Computed values

Th2Ta2O9 (No. 20) / r2SCAN meta-GGA / electron density of states mass 2.3 m_e / effective density of conduction states at 300 K 8.9e+19 per cm³ / distance to the next conduction band 0.02 eV / hole mass 3.2 m_e / hole density of states mass 4.2 m_e / effective density of valence states at 300 K 2.1e+20 per cm³
Cs2LiGeBr5 (No. 36) / r²SCAN+rVV10 / electron density of states mass 2.0 m_e / effective density of conduction states at 300 K 7e+19 per cm³ / distance to the next conduction band 0.00 eV / hole mass 2.3 m_e / hole density of states mass 3.7 m_e / effective density of valence states at 300 K 1.8e+20 per cm³
ordered ZnTe0.25Se0.75 (No. 215) / r²SCAN+rVV10 / electron density of states mass 0.13 m_e / effective density of conduction states at 300 K 1.2e+18 per cm³ / distance to the next conduction band 1.39 eV / hole mass 0.61 m_e / hole density of states mass 1.8 m_e / effective density of valence states at 300 K 6.1e+19 per cm³
C8H12Br2O4 (No. 14) / r²SCAN+rVV10 / electron density of states mass 8.9 m_e / effective density of conduction states at 300 K 6.6e+20 per cm³ / distance to the next conduction band 0.00 eV / hole mass 7.2 m_e / hole density of states mass 7.9 m_e / effective density of valence states at 300 K 5.6e+20 per cm³
C9H10BrNO4S (P-1) / r²SCAN+rVV10 / electron density of states mass 5.9 m_e / effective density of conduction states at 300 K 3.6e+20 per cm³ / distance to the next conduction band 0.05 eV / hole mass 2.9 m_e / hole density of states mass 6.9 m_e / effective density of valence states at 300 K 4.5e+20 per cm³
Li4DyTm3S8 (No. 166) / r2SCAN meta-GGA / electron density of states mass 1.0 m_e / effective density of conduction states at 300 K 2.7e+19 per cm³ / distance to the next conduction band 0.00 eV / hole mass 0.95 m_e / hole density of states mass 2.8 m_e / effective density of valence states at 300 K 1.2e+20 per cm³
Rb6H4Se (No. 63) / r²SCAN+rVV10 / electron density of states mass 1.3 m_e / effective density of conduction states at 300 K 3.9e+19 per cm³ / distance to the next conduction band 0.00 eV / hole mass 2.3 m_e / hole density of states mass 6.1 m_e / effective density of valence states at 300 K 3.8e+20 per cm³
CaMn(SeO4)2 (No. 119) / r²SCAN+U / electron density of states mass 0.50 m_e / effective density of conduction states at 300 K 8.8e+18 per cm³ / distance to the next conduction band of its spin 1.15 eV / hole mass 8.5 m_e / hole density of states mass 14 m_e / effective density of valence states at 300 K 1.3e+21 per cm³